{"compound": "rutile SnO2", "space_group": "P42/mnm", "system": "C on O's site, charge +3, spin 1/2, about C1 symmetry, nucleus: Sn with 6 O at 1.98 to 2.29 Å, 3.16 Å from the atom with the most spin", "method": "HSE06 hybrid DFT", "remark": "this charge is never the stable one; a lower, rearranged state exists; the isotropic part lacks core polarization", "isotropic ¹¹⁹Sn hyperfine coupling a [MHz]": -106, "axial ¹¹⁹Sn hyperfine coupling b (A∥ = a + 2b) [MHz]": -6.73}